Computed values

Q: What does harmonic phonons (r²SCAN, with PBEsol's Born charges) give for LiGdTe2 (P3m1, #156)?
A: The r2SCAN wavenumber of the lowest Γ-point optical phonon (negative when imaginary) is 77 cm^-1, the highest Γ-point phonon frequency without LO-TO splitting (r2SCAN) is 317 cm^-1, the r2SCAN frequency of the softest cell-doubling mode (imaginary shown as negative) is 11 cm^-1, the r2SCAN imaginary soft-mode frequency (most negative value, 0 if none) is 0 cm^-1, the maximum phonon energy ħω_max (r²SCAN) is 362 cm^-1 and the average phonon frequency (r2SCAN) is 133 cm^-1.

Q: What does r²SCAN, harmonic give for CuGa3As2Te2 (P-4m2, #115)?
A: The r2SCAN wavenumber of the lowest Γ-point optical phonon (negative when imaginary) is 52 cm^-1, the highest Γ-point phonon frequency without LO-TO splitting (r2SCAN) is 258 cm^-1, the r2SCAN frequency of the softest cell-doubling mode (imaginary shown as negative) is 35 cm^-1, the r2SCAN imaginary soft-mode frequency (most negative value, 0 if none) is 0 cm^-1, the maximum phonon energy ħω_max (r²SCAN) is 269 cm^-1 and the average phonon frequency (r2SCAN) is 155 cm^-1.